Formula, Space group, Case, Functional, Calculated band-gap energy [eV]
Cd0.75Mg0.25GeAs2, I-42d, statistically disordered mixed crystal, HSE06, 0.8